Computed values

| crystal | space group | functional | bulk modulus [GPa] |
|---|---|---|---|
| Lu2PtAl3 | R-3m, rhombohedral | MACE-MPA-0 (machine-learned potential) | 108 |
| Nb3Co2Al3 | P-62m | DFT (PBEsol) | 169 |
| Y4PSb3 | Cmmm | DFT (PBEsol) | 71 |
| AgAuSn | R-3m, rhombohedral | DFT (PBEsol) | 83 |
| Hf3Te2Se | R32 | hybrid DFT (HSE06) | 117 |
| SrPdZn4 | P-6m2, hexagonal | PET-OMat-S (machine-learned potential) | 65 |
| Ni2CuIn4 | I4/mmm | SevenNet-l3i5 (machine-learned potential) | 88 |
| Sc3WRu4 | P4/mmm, tetragonal | hybrid DFT (HSE06) | 177 |
| cubic NiP2 | Pa-3 | DFT (PBEsol) | 165 |
| Ag2GeTe2Se | Cmc21, orthorhombic | DFT (PBEsol) | 50 |
| HfCoAl5 | P4/mmm, tetragonal | DFT (PBEsol) | 121 |
| rhodium aluminide | P4/mmm, tetragonal | DFT (PBEsol) | 213 |
| RbLiHgTe2 | I-4m2, tetragonal | DFT (PBEsol) | 21 |
| InGaAl2P4 | P-4m2, tetragonal | DFT (r2SCAN) | 85 |
| InGaAlAs3 | P3m1, trigonal | GFN1-xTB (tight binding) | 60 |
| SnB2ZrS3O3 | P1, triclinic | hybrid DFT (HSE06) | 39 |